Simulation summary

Calculations on a Ta dopant on a Ca site in CaF2 (space group Fm-3m, #225) with DFT (r2SCAN) (remark: this charge state isn't settled) yield a Ta–F nearest-neighbour bond length for charge -1 of 2.06 Å, a Ta dopant offset from the lattice site at q = -1 of 0.68 Å, a Ta–F nearest-neighbour bond length for charge -2 of 2.09 Å, a Ta dopant offset from the lattice site at q = -2 of 0.91 Å, a Ta–F nearest-neighbour bond length for charge -3 of 2.24 Å and a Ta dopant offset from the lattice site at q = -3 of 0.47 Å.